Computed values

| crystal | case | functional | remark | σ over samples of min E_f + E_m (long-range), charge +1 [eV] |
|---|---|---|---|---|
| interstitial H in amorphous In-Mg oxide (In:Mg = 5:1) | Fermi level at the conduction band minimum, against ½H2 | HSE06 (relaxed in HSE06) | a learned potential made the glass; the activation energy is too high, to judge by measurements on In-Ga-Zn oxides | 0.16 |
| H_i defect in amorphous Sn-Zn oxide, cation ratio Sn:Zn = 1:2 | Fermi level at the conduction band edge, relative to ½H2 | DD-PBE0 | a learned potential made the glass; the activation energy is too high, to judge by measurements on In-Ga-Zn oxides | 0.15 |